With r²SCAN, we obtain for CrNa₆P₄ (P6₃mc, hexagonal) a field gradient Vzz (Cr) of -0.082 ×10²¹ V/m², a field gradient's asymmetry (Cr) of 0.00, a quadrupole coupling size (Cr) of 0.299 MHz and a highest NQR line (Cr) of 0.149 MHz.